Computed values

Within r²SCAN, the (100) surface of farringtonite Mg3(PO4)2 (P21/c) is found to have a specific surface energy of 0.96 J m⁻².
Within r²SCAN+rVV10, orthorhombic Pt1 Sr1 (Cmcm, no. 63) is found to have a D_calc of 9.06 g/cc, an energy relative to competing phases of 24 meV per atom, an E_coh of 4.86 eV atom⁻¹ and a DOS at the Fermi level of 0.14 per eV per atom.
Within VASP (LAK), SiGe on Ge at −0.6% strain (remark: positive if it keeps its carrier in the second material) is found to have an offset between the valence band maxima of 0.309 eV and a conduction-band discontinuity ΔEC of -0.247 eV.
Within r²SCAN, cubic Be1 Co2 Si1 (Fm-3m, no. 225) is found to have a D_calc of 6.85 g/cc, an energy relative to competing phases of -53 meV per atom, an E_coh of 4.98 eV atom⁻¹ and a DOS at the Fermi level of 0.28 per eV per atom.
beta-Pb3(PO4)2 (R-3m) was studied in r²SCAN+rVV10, where its magnetic moment per atom equals 0.00 Bohr magnetons per atom.
homoepitaxial growth of Rh on Rh(100) at 750 K with a flux of 25 ML s⁻¹ was studied in PBE hop and exchange barriers with kinetic Monte Carlo, where its atoms exchanged into the seed equals 0.0 %.
tetragonal Ru2 Si1 V1 (P4/mmm, no. 123) was studied in r²SCAN, where its E_form equals -0.56 eV atom⁻¹.
Within PBE, tetragonal La1 Ni2 P2(1 0 3) (I4/mmm, no. 139) (no spin) is found to have a specific surface energy of 0.80 J m⁻².
Within RPBE, the (101) surface of LaRhZn (Pnma) is found to have a C adsorption energy (RPBE) of 2.40 eV.
tetragonal Br2 Cl2 O1 Tl2 (I4/mmm, no. 139) was studied in r²SCAN+rVV10, where its magnetic moment per atom equals 0.00 Bohr magnetons per atom.
tetragonal Co3 Gd2 P4(0 0 1) (P-4m2, no. 115) was studied in RPBE, where its CH3 adsorption energy (RPBE) equals 0.44 eV, its C adsorption energy (RPBE) equals 2.52 eV and its ΔE_C* − ΔE_CH3* from RPBE equals 2.08 eV.
Within HSE06, PtBe5 (F-43m) is found to have a calculated band gap of 0.34 eV.
Within r²SCAN+rVV10, triclinic O6 S1 U1(0 0 1) (P-1, no. 2) is found to have a semilocal ionisation potential IP = E_vac − EV of 9.10 eV and an electron affinity (semilocal DFT) of 6.75 eV.
Within r²SCAN+rVV10, monoclinic Be1 S7 W2 (C2, no. 5) is found to have a D_calc of 3.66 g/cc, an energy relative to competing phases of 331 meV per atom and an E_coh of 4.69 eV atom⁻¹.
Within HSE06, orthorhombic Hg1 O4 S1 (Cmcm, no. 63) is found to have a calculated minimum direct band gap of 3.43 eV.
Within r²SCAN, with faces that a learned potential relaxed and DFT didn't, hexagonal Cd3 Cu1 (P63/mmc, no. 194) (face: (0 0 1)) is found to have an E_form of a 5 nm particle from MLFF-relaxed slabs not re-relaxed in DFT of 0.185 eV atom⁻¹.